First-principles data

| formula | symmetry | system | measured | method | remark | result |
|---|---|---|---|---|---|---|
| In$_4$N$_3$P | P3m1, No. 156 | Cd replacing In (CdIn) (site 2 of 4), 1-in-16 replacement | - | r2SCAN+SOC | - | electronic DOS in a window of about ±0.4 eV centered on the Fermi energy 0.078 states/eV per atom |
| AlSc$_2$N | P6$_3$/mmc, No. 194 | - | - | HSEsol | - | elastic stiffness constant C$_{33}$ 250.7 GPa; elastic stiffness constant C$_{44}$ 86.86 GPa; Poisson's ratio (Voigt–Reuss–Hill average) 0.202 |
| Ti2MoC2Si | P-6m2 | N substituting for C (next to 3 Mo and 3 Ti), 1 in 16 | - | DFT (r2SCAN) | - | electronic DOS in a window of about ±0.4 eV centered on the Fermi energy 0.399 states/eV per atom |
| Cu2AlBS4 | I-4 | (100) surface, 10.1 Å film | - | DFT (PBEsol) | - | electron affinity χ 5.0 eV |
| K$_3$F$_2$Br (100) surface | Immm, No. 71 | 6.4 Å slab | - | hybrid DFT (HSE06) | - | surface energy per unit area 0.3 J/m² |
| Al$_4$RhSrSi$_2$ | P4/mmm, No. 123 | Ag replacing Rh (AgRh), 25% Ag substitution | - | DFT (PBEsol) | - | electronic DOS in a window of about ±0.4 eV centered on the Fermi energy 0.268 states/eV per atom |
| MoW | - | (100)-oriented slab, thickness ~8 Å, Nb replacing the outermost Mo atoms | - | rev-vdW-DF2 | - | vacuum work function 4.3 eV |
| FeNiAu2 | P4mm | - | - | DFT (PBEsol) | - | electronic DOS in a window of about ±0.4 eV centered on the Fermi energy 0.781 states/eV per atom; DOS spin polarization near E$_F$ -57.43 %; max. atomic spin moment m$_s$ 2.791 μ_B |
| Ti5Ge3 | P63/mcm | Na substituting for Ti (8-fold site), 1 in 20 | - | DFT (r2SCAN) | - | electronic DOS in a window of about ±0.4 eV centered on the Fermi energy 0.693 states/eV per atom |
| ZrTiS4 | P2/m | - | - | r2SCAN+D3(BJ) | - | reciprocal of the direction-averaged inverse hole effective mass 0.645 m_e |
| SnPb$_4$SSe$_4$ (100) surface | I4/m, No. 87 | 14.3 Å slab | - | DFT (PBEsol) | - | surface energy per unit area 0.4 J/m² |
| NiCu$_3$RhTa | R3m, No. 160 | - | - | DFT (r2SCAN) | - | bulk modulus K 226 GPa |
| AgAu$_5$ | P$\bar{6}$m2, No. 187 | - | - | LDA+SOC | - | electronic DOS in a window of about ±0.4 eV centered on the Fermi energy 0.313 states/eV per atom |
| MoWSe$_3$Te | P$\bar{6}$m2, No. 187 | neutral Se-on-W antisite (SeW), 48-atom supercell, referenced to the pure elements | - | hybrid DFT (HSE06) | doubtful: it includes the strain energy of another functional's geometry | formation energy E$_f$ 5.1 eV |
| CrLaS$_3$ (010) surface | Pnma, No. 62 | 7.5 Å slab | - | AM05 | - | vacuum work function 4.8 eV |
| FeRuTe4 | P2/m | S_Te defect (3-fold site), 1 in 16 | - | PBE0 | - | computed largest energy gap near the Fermi level 1.874 eV; computed HOMO-LUMO energy gap ΔE$_{HL}$ 1.874 eV |
| AgCu3Ni2Sn2 | R-3m | (11-20) surface, 10.7 Å film | - | DFT (LDA) | - | electronic DOS in a window of about ±0.2 eV centered on the Fermi energy 0.440 states/eV per atom |
| Sn$_2$Ga$_3$IrScY$_2$ | Amm2, No. 38 | - | - | DFT (PBEsol) | - | electronic DOS in a window of about ±0.4 eV centered on the Fermi energy 0.345 states/eV per atom; shear modulus (VRH average) 53.32 GPa; aggregate Young's modulus Y (VRH) 133.1 GPa; maximum zone-centre vibrational frequency of the computational cell 226.3 cm⁻¹; Poisson's ratio (Voigt–Reuss–Hill average) 0.248; longitudinal wave speed c$_L$ in a polycrystal 4.523 km/s |
| Ni$_3$Pd$_3$FeCo | P4mm, No. 99 | - | - | DFT (PBEsol) | - | electronic DOS in a window of about ±0.4 eV centered on the Fermi energy 1.224 states/eV per atom; DOS spin polarization near E$_F$ -67.03 %; max. atomic spin moment m$_s$ 3.040 μ_B |
| Cu$_2$GeS$_2$Se | Imm2, No. 44 | - | - | DFT (PBEsol) | - | θ$_D$ from elastic constants 323.5 K |
| chalcopyrite zinc tin antimonide | - | - | a = 6.273, c = 12.546 Å (chalcopyrite, 298 K), density 5.752 g/cm³ (chalcopyrite, X-ray) | DFT (PBEsol) | - | lattice parameter a 6.277 Å; unit-cell parameter c 12.62 Å; mass per unit volume 5.713 g/cm^3; average distance from each atom to its closest neighbor 2.676 Å; average distance d$_{avg}$ from Zn to the 4 nearest atoms 2.625 Å |
| hexagonal YGaO3 | P63cm | Hf substituting for Y (site 1 of 2), 1 in 6 | - | hybrid DFT (HSE06) | - | computed largest energy gap near the Fermi level 4.167 eV; computed HOMO-LUMO energy gap ΔE$_{HL}$ 0.000 eV |
| Cu$_2$NiIr | P4mm, No. 99 | - | - | hybrid DFT (HSE06) | doubtful: it includes the strain energy of another functional's geometry | heat of formation 0.2 eV/atom |
| Hg2NBr | P63/mmc | Te substituting for Br (6-fold site), 1 in 8 | - | WC | - | net spin magnetization integrated over the cell 0.993 μ_B; max. atomic spin moment m$_s$ 0.728 μ_B |